First-principles data

We ran DFT-PBE on Mg6CuSn (space group Amm2) and found that its density of states within about 0.2 eV of the Fermi energy is 0.403 states/eV per atom.
We ran RPBE on BaCaNb2O6 (space group Imm2) and found that its density of states within about 0.2 eV of the Fermi energy is 0.261 states/eV per atom.
We ran AM05 on AuCu3-type YPt3 and found that its density of states within about 0.2 eV of the Fermi energy is 0.683 states/eV per atom and its ⟨v_F⟩ is 4.153 10⁵ m/s.
We ran DFT-PBE on TlInSSe (space group P4/mmm) and found that its density of states within about 0.2 eV of the Fermi energy is 0.503 states/eV per atom and its ⟨v_F⟩ is 7.145 10⁵ m/s.
When W2Mo3 (space group C2/m) (+1.5% [100] uniaxial strain) is calculated with DFT-PBEsol, the density of states within about 0.2 eV of the Fermi energy is 0.549 states/eV per atom, the E_strain is 4.189 meV atom⁻¹ and the uniaxial stress (tension positive) is 5.802 GPa.
We ran DFT (LDA) on Ge2Si3C3Sn2 (space group R3m) and found that its density of states within about 0.2 eV of the Fermi energy is 0.153 states/eV per atom.
When Ti (titanium) (space group Fm-3m) (+1.6% [110] uniaxial strain) is calculated with DFT-PBE, the density of states within about 0.2 eV of the Fermi energy is 1.748 states/eV per atom, the ⟨v_F⟩ is 3.338 10⁵ m/s, the E_strain is 1.259 meV atom⁻¹ and the uniaxial stress (tension positive) is 1.721 GPa.
We ran optB88-vdW on LuNi2 Laves phase (space group Fd-3m) and found that its density of states within about 0.2 eV of the Fermi energy is 0.639 states/eV per atom.